Simulation summary

1. one adsorbed Rh atom on an Ag(100) substrate: transition-state theory on PBEsol with r²SCAN+rVV10's prefactor (remark: the same calculation in r2SCAN+rVV10 missed its lab check on barriers; the prefactor is assumed, and may be tenfold off) atomic exchange rate per path, adatom with surface atom, at 25 °C 1900 s⁻¹, atomic exchange rate per path, adatom with surface atom, at 100 °C 140000 s⁻¹, atomic exchange rate per path, adatom with surface atom, at 250 °C 1.8e+07 s⁻¹, atomic exchange rate per path, adatom with surface atom, at 400 °C 2.6e+08 s⁻¹
2. α-quartz silicon(IV) oxide in No. 154, pair made of Si-site Ge and O-site N (GeSi–NO), in its lowest form at each charge: r2SCAN meta-GGA (remark: its two charges lie on unlike sites or axes; not checked against measurements) (+/0) charge transition level above the VBM 0.36 eV, pressure coefficient of the energy separation from the VBM up to the (+1/0) level 8 meV/GPa, pressure dependence of the (+1/0) level depth below EC, d(EC − ET)/dP 85 meV/GPa
3. Ta5N6 in No. 193, Ag_i diffusion: optB86b-vdW on r²SCAN geometries (remark: not checked against measurements; a lower path may be missing; may be a little too low, as the path may rely on the cell's periodic images) Em in the (001) plane 3.86 eV, upper bound on the barrier to 3D long-range migration, Em 6.55 eV, dissolution energy of Ag at the rate-limiting saddle point (reference: bulk silver) 8.31 eV
4. monolayer of HfSe2 atop a polar Al2Se3 monolayer isostructural with α-In2Se3, 1×1 on 1×1 cells, the polar layer strained to fit, the polar layer's dipole towards HfSe2, which lies on its fourfold side: rev-vdW-DF2 (remark: not checked against measurements; rough, as the gap is nearly or fully closed) energy of the HfSe2 valence-band top with respect to the polar layer's valence-band top -0.492 eV, top of the HfSe2 valence band referred to the vacuum level under the polar layer -7.053 eV, CBO (HfSe2 CBM minus polar-layer CBM) -1.624 eV, lowest conduction-band energy of HfSe2 referred to the vacuum on the polar-layer side of the heterostructure -6.558 eV
5. β-trisilicon tetranitride in No. 176, Si-site Tc (TcSi), charge -2, spin 1/2, about C1 symmetry, nucleus: N with 2 Si at 1.64 to 1.65 Å and 1 Tc at 1.96 Å, 1.96 Å from the atom with the most spin: DD-PBE0 on HSE06 geometries ¹⁴N Fermi contact hyperfine constant 4.71 MHz, ¹⁴N anisotropic hyperfine constant b (A∥ = a + 2b) 2.63 MHz, ¹⁴N nuclear quadrupole coupling constant 0.90 MHz, atomic spin population (Voronoi partitioning) 0.051 electrons
6. pristine C54 TiSi2(001), C atom (in C9H17N2Zr; bonded to 3 H and N; one of 4 alike) of reacted ZrCp(NMe2)3 (split into C9H17N2Zr (on Si and Ti) and C2H6N (on Ti)), coverage 0.64 per nm²: r²SCAN on r²SCAN+rVV10 geometries (remark: the thin slab distorts; the surface is metastable, as it has a lower form; other products may be lower) ground-state QTAIM charge of C 0.29 e, net Bader charge of the core-ionized carbon atom, core-hole charge included -0.82 e, adsorbate's uptake of Bader electrons in response to core ionisation (overstates the charge transfer) 0.51, initial-state C 1s CLS range over like atoms (max − min) 0.28 eV
7. SiH(OH)2-NHSiH3 + N(CH3)4⁺/OH⁻ reaction in water (Si–N cleavage, silicon nitride cluster model), 3 further explicit waters, etchant at 1 mol/L, its parts already together, associative path: PBE0-D3(BJ)/SMD//B3LYP-D4 (remark: this method missed its lab check; the change with temperature is unreliable; ωB97M-V's Si-N barriers are far below those from measured etch rates) log₁₀(k_TST/s⁻¹) per bond (80 °C, [preassociated etchant] = 1 M) 3.8
8. bare Mo(110), band of the symmetric Mo-C stretch of C bonded to three Mo, O and Ru (mixed with the antisymmetric Ru-C stretch of C bonded to three Mo, O and Ru; the lower in wavenumber of 2 such; one mode per cell) at the reacting site after the step Ru(dmbd)(CO)3 → Ru(dmbd)(CO)2* + CO* (dmbd = 2,3-dimethylbutadiene), 1.1 nm² cell: r²SCAN+rVV10 (remark: the product may have lower forms) mean bond length ⟨r⟩ of the stretching bonds 2.216 Å, interatomic force constant along the bond axis, from the Cartesian Hessian 5.7 eV/Å², fraction of the band's vibrational character from the assigned motion 41 %
9. the gas-phase dissociation AlCl2(iPr-amd) → AlCl2 + iPr-amd, iPr-amd: N,N'-diisopropylacetamidinato: PBE0-D3(BJ)//ωB97X-D3(BJ) (remark: not checked against measurements) dissociation energy at 0 K 5.30 eV
10. AlN in the flat-layer P6_3/mmc-type hexagonal structure (planarity imposed), with Li on 2.08% and Hf on 4.17% of cation sites, stress-free, one quasi-random Al45Hf2LiN48 cell: r²SCAN+rVV10 (remark: not checked against measurements) energy relative to the wurtzite-type (B4) structure 175.8 meV per formula unit
11. Ru diffusion along the Σ5 (210)[001] symmetric tilt grain boundary in fcc Rh: RPBE (remark: the same calculation in r2SCAN missed its lab check) Q = E_f + Em along [001] (E_f = 0 if no defect must form) 1.97 eV, Q = E_f + Em along [1-20] (E_f = 0 if no defect must form) 2.14 eV
12. heavily Pb-doped Si3Ge (P-4m2) with 1.04% substitution on the Si sublattice (3.8×10²⁰ cm⁻³), ordered alloy, periodic array of neutral dopants, site beside 2 Si and 2 Ge, at the undoped r2SCAN lattice, site symmetry mm2, no spin-orbit coupling: TASK on r²SCAN geometries (remark: not checked against measurements; another form is close in energy, and other methods may prefer it) energy of the electron valley a fraction 0.33 from Γ toward Z, referenced to the CBM, undoped host 0.254 eV, change upon doping in the energy offset from the CBM of the conduction valley at fractional position 0.33 on the path from Γ to Z -0.005 eV
13. sixfold-coordinated site on ScF3(100), ligand transfer F* + SiCl4 → Cl* + SiFCl3, which hands Cl to a top Sc atom (originally bonded to 6 F), 1.62 nm² cell: rev-vdW-DF2//r²SCAN+rVV10 (remark: r2SCAN+rVV10 missed its lab check on barriers; a more strongly bound state lies off this path) Ea,overall (largest rise from any state to a later one, incl. desorption) 0.50 eV
14. bare Ir(111) slab, Cl atom (in Cl3W; bonded to W) of the adsorbed product of the step WCl4* → WCl3* + Cl* (earlier: WCl5 dissociates at its bond to Cl), coverage 0.98 per nm²: r²SCAN+rVV10 (remark: the product may have lower forms) internuclear distance of the chlorine-tungsten bond 2.35 Å, height h above the top non-H atom of the adsorbate-free slab 4.4 Å
15. the reaction Al(CH3)2* + NiCl2* → Al(CH3)2Cl* + NiCl* on Ni(111): rev-vdW-DF2 (remark: this method puts whole depositions too far uphill; a bond is so stretched that an adsorbate may be little more than its pieces; a pose with a barely broken bond is lower) surface reaction energy ΔE, each adsorbate in its own cell 0.35 eV
16. clean Si(111)-(2×2) with adatoms, reaction GeH3SiH3(g) → GeH2SiH3* + H* (dissociative adsorption; GeH2SiH3 goes to the Si adatom and H to the Si rest atom) at an adatom and the nearest rest atom (bare Si and bare Si), 1.54 nm² cell: transition-state theory on HSE06-D3(BJ)//r²SCAN+rVV10 (remark: r2SCAN+rVV10 missed its lab check on barriers) log10 of the number of barrier crossings per second per free site from the gas at 1 Torr, 400 °C 3.5, log10 of the number of barrier crossings per second per free site from the gas at 1 Torr, 600 °C 3.3, log10 of the number of barrier crossings per second per free site from the gas at 1 Torr, 800 °C 3.2, log10 of the number of barrier crossings per second per free site from the gas at 1 Torr, 1000 °C 3.2, log10 k_ads→TS (k in s⁻¹) at 400 °C 9.9, log10 k_ads→TS (k in s⁻¹) at 600 °C 10.4